Calculated properties

| formula | case | method | remark | shortest Xe-F bond distance [Å] | largest bond length d(Xe–F) [Å] | vertical distance above the highest heavy atom of the adsorbate-free surface [Å] |
|---|---|---|---|---|---|---|
| clean MgO(100) slab | Xe atom (bonded to 2 F) of intact adsorbed XeF2, coverage 0.71 per nm² | r2SCAN+rVV10 | at best metastable, as a reacted form is lower | 1.99 | 2.04 | 3.1 |
| clean GaN(10-10) slab | Xe atom (bonded to 2 F) of intact adsorbed XeF2, coverage 1.01 per nm² | r2SCAN+rVV10 | at best metastable, as a reacted form is lower | 1.99 | 2.21 | 2.7 |